Computed values

LuScIn2N4 (P2/m); r2SCAN meta-GGA (remark: without LO-TO splitting); highest phonon wavenumber at q = 0 (without LO–TO splitting) 609 cm^-1
HfPtS4 (P-3m1), +2% biaxial strain in the (0001) plane, other dimensions held; r2SCAN+D3(BJ); ΔE vs. the undeformed cell 10.71 meV atom⁻¹; average in-plane stress (σxx + σyy)/2 (tensile > 0) 4.018 GPa
W2TiMoSe8 (P3m1); rVV10 (remark: without LO-TO splitting); highest phonon wavenumber at q = 0 (without LO–TO splitting) 321 cm^-1
Sc3CuO6 (P-1), +3% biaxial strain in the (010) plane; r2SCAN meta-GGA; maximum first-shell bond length around scandium 2.341 angstrom; lattice strain perpendicular to the (010) planes -1.547 %